Simulation summary

GGA-PBEsol run on MgCu2GeSe4 (I-42m), uniaxial [001] strain of -3% finished: lowest optical-branch frequency at the BZ center (negative for an imaginary mode) = 48.48 1/cm